Calculated properties

Task: estimate the r²SCAN result for a pair made of Al incorporated on the Si sublattice and an O vacancy defect in Si2N2O (#36) (charge -1) (remark: the vacancy's electrons may be shared out unevenly).
Answer: Si Bader charge (mean of 2 atoms, 3.3 Å from defect centre) 3.12 e, atoms-in-molecules (AIM) charge of one oxygen atom 3.3 Å from the defect's center -1.64 e, atoms-in-molecules (AIM) charge of one nitrogen atom 3.4 Å from the defect's center -2.31 e, atoms-in-molecules (AIM) charge of one silicon atom 3.4 Å from the defect's center 3.12 e, atoms-in-molecules (AIM) charge of one silicon atom 3.5 Å from the defect's center 3.12 e and atoms-in-molecules (AIM) charge of one silicon atom 3.6 Å from the defect's center 3.12 e

Task: estimate the transition-state theory on r2SCAN+rVV10 result for the reaction Ru(EtCp)2 → C14H17Ru* + H* (by C-H scission; Ru(EtCp)2 = bis(ethylcyclopentadienyl)ruthenium) at a full inhibitor layer of pyridine (bound by pyridine → pyridine*; 2.5 per nm²) on bare Ru(0001) slab (1.57 nm² cell, gas at 10 Pa) (remark: not checked against measurements; other bonds change too; the inhibitors move aside, over an unknown barrier; with estimated vibrations).
Answer: Arrhenius activation energy Ea with the adsorbed state as initial state, T = 250 °C 0.71 eV, log10(ν / s⁻¹) of the reaction out of the adsorbed state at 250 °C 12.8, log10 of the first-order rate constant for reaction of the adsorbed species, in s⁻¹, at 250 °C 6.0, lg(k_rev/s⁻¹), T = 250 °C 6.1 and log10 of the reactive sticking coefficient at 250 °C -4.4

Q: What does DD-r2SCAN give for an oxygen–zinc divacancy in InGaZnO4 (#10) (with its cations ordered, in its lowest form at each charge) (remark: not checked against measurements)?
A: The relaxation volume in charge state +2 with the Fermi level at the valence band maximum is 2.4 Å³, the relaxation volume in charge state +2 with the Fermi level at the conduction band minimum is 9.8 Å³, the formation energy shift per percent of tensile biaxial (001) strain, q = +2, at EF = EV is -42 meV/% and the dE_f/dε (uniaxial stress ∥ [100], tensile ε > 0, q = +2, EF = E_VBM) is -83 meV/%.

Q: What does rev-vdW-DF2 give for CH3CNHCH adsorbed on Rh(111)?
A: The minimum bond length from adsorbed-species carbon to surface rhodium is 1.93 angstrom, the C-H bond length of the adsorbed species is 1.10 angstrom, the longest intra-adsorbate C-N bond length is 1.42 angstrom, the N-H bond length of the adsorbed species is 1.03 angstrom and the intramolecular C–C bond length of the adsorbed species is 1.49 angstrom.

Q: What does r²SCAN give for Na incorporated on the Si sublattice in alpha-Si3N4 (on the 6c site with 4 N neighbours at a mean 1.74 Å) (remark: this charge state isn't settled)?
A: The nearest-neighbor Na-N distance (charge state -2) is 2.24 angstrom, the off-centre displacement of the Na atom at charge -2 is 1.89 angstrom, the nearest-neighbor Na-N distance (charge state -3) is 2.05 angstrom and the off-centre displacement of the Na atom at charge -3 is 0.13 angstrom.

Task: estimate the transition-state theory on rev-vdW-DF2//r2SCAN+rVV10 result for the reaction [C4H4N]* + HfCl4 → Cl* + [C4H4N]HfCl3* at a full inhibitor layer of pyrrole (bound by pyrrole → C4H4N* + ½ H2; 4.0 per nm²) on bare Cu(111) slab (1.48 nm² cell, gas at 10 Pa) (remark: not checked against measurements; an unconfirmed saddle; with estimated vibrations).
Answer: log10 of net reaction events per site per second at 150 °C, disregarding competing reactions 4.2, log10 of net reaction events per site per second at 250 °C, disregarding competing reactions 3.9 and log10 of net reaction events per site per second at 350 °C, disregarding competing reactions 1.7

Q: What does r2SCAN+rVV10 give for the reaction 2 P (top layer) → P2(g) + a dimer vacancy (desorption of a group V dimer) at the two atoms of one dimer (bare P and bare P) on clean Si(001)-2×1, strained by −3.0% in its plane (2.22 nm² cell) (remark: not checked against measurements)?
A: The energy of reaction to the separated products is 4.48 eV.

Task: estimate the RPBE//rev-vdW-DF2 result for cleavage of fluorine from surface-bound SiCl2F, with SiCl2 and F both staying adsorbed, on TaSi2(10-12) terminated by silicon (remark: not checked against measurements).
Answer: reaction energy relative to isolated adsorbed species, without coadsorbate interactions 0.17 eV

Q: What does r2SCAN+rVV10 give for a superlattice of alternating rutile TiO2 and SnO2 layers in the (001) orientation (2 and 2 cation planes in turn, stress-free, space group P-421m, the ideal rutile cell's axes a ≤ b) (remark: not checked against measurements; from finite fields, so perhaps 2-3% low)?
A: The ε∞,aa is 4.98, the ε^∞_bb is 4.98 and the optical permittivity ε∞ along c is 5.61.

Task: estimate the ωB97M-V//r2SCAN+rVV10 result for the reaction La(CO)2* + 3 F* → La vacancy + LaF3(CO)2(g) at a top La atom (originally bonded to 9 F) on LaF3(0001) (1.33 nm² cell) (remark: not checked against measurements; a state may be metastable).
Answer: ΔE_des of the etch product 3.66 eV

Q: What does r²SCAN give for an O atom (bonded to 3 Ga at 1.81 to 1.93 Å) in amorphous GaZnO_x (Ga/Zn = 1/1) (defect-free, quenched sample 1) (remark: such values missed their lab check; a learned potential made the glass)?
A: The C_Q(¹⁷O) is 5.28 MHz and the asymmetry ηQ of the quadrupole coupling tensor is 0.35.

Task: estimate the one-shot HSE06 on r2SCAN+rVV10 orbitals and geometries result for a free-standing (-111) slab of monoclinic (P21/c) ZrO2 with 6 cation layers (bare, doped with 2 Y for Zr and 1 O vacancy per 44 Å² cell, dopants in the second cation layer) (remark: the same calculation in r2SCAN+rVV10 missed its lab check).
Answer: Y segregation energy relative to the slab centre (negative if favourable) -0.249 eV per Y